Calculated properties

formula	space group	theory	work function Φ [eV]
(10$\bar{1}$1)-oriented Sc$_{4}$Hf$_{2}$Tc$_{3}$Al$_{3}$ surface	P$\bar{3}$m1	DFT-r2SCAN	3.58
(001)-oriented Ta$_{9}$Ir$_{8}$AuGa$_{2}$Si$_{7}$ surface	I$\bar{4}$m2	DFT-r2SCAN	4.45